{"compound": "Ag10Mn", "space_group": "C2/m, #12", "method": "GGA-PBEsol", "V/N [Å³/atom]": 16}
{"compound": "NaSbTe2", "space_group": "P1, #1", "system": "P1 order with 58% unlike pairs", "method": "LAK", "hole effective mass (harmonic mean over directions) [m₀]": 0.896}
{"compound": "Ag4GaIn", "space_group": "Cmcm, #63", "system": "-1.5% biaxial strain in the (100) plane", "method": "r2SCAN+SOC", "computed bandgap [eV]": 0.0}
{"compound": "Cu2MoPt3", "space_group": "P4/mmm, #123", "system": "+0.5% biaxial strain in the (001) plane", "method": "GGA-PBEsol", "near-Fermi-level density of states (DOS, window half-width ≈ 0.2 eV) [states/eV per atom]": 0.603, "strain-induced change in total energy [meV/atom]": 0.536, "direction-averaged in-plane stress σip (positive for tension) [GPa]": 1.326}
{"compound": "AgAu2CuIn4Te8", "space_group": "Amm2, #38", "method": "N12", "E_form [eV/atom]": -0.2}
{"compound": "AsAuO6Sr2", "space_group": "C2/m, #12", "method": "r²SCAN", "remark": "doubtful", "conduction-band effective mass [m₀]": 3.46}
{"compound": "Al3MgRh4", "space_group": "Cmmm, #65", "method": "PET-OMAD-S (machine-learned potential)", "E_form [eV/atom]": -1.0}
{"compound": "Fe2AlSe2", "space_group": "I4/mmm", "method": "HSE", "maximum atom-resolved spin moment [μ_B]": 3.049}
{"compound": "Mo2SSe3", "space_group": "P3m1, #156", "system": "+3% biaxial strain in the (0001) plane, other dimensions held", "method": "r2SCAN+D3(BJ)", "softest optical mode frequency at q = 0 (negative if unstable) [cm-1]": 23.93}
{"compound": "Cu2Ga2S5Zn", "space_group": "Cm, #8", "system": "-1.2% biaxial strain in the (010) plane", "method": "SevenNet-l3i5 (machine-learned potential)", "V/N [Å³/atom]": 19}
{"compound": "PdSnTi6", "space_group": "P-3, #147", "method": "PET-OMat-S (machine-learned potential)", "bulk elastic modulus [GPa]": 121}
{"compound": "BaAuN", "space_group": "C2/c", "method": "r²SCAN", "remark": "doubtful", "E_form [eV/atom]": -0.5}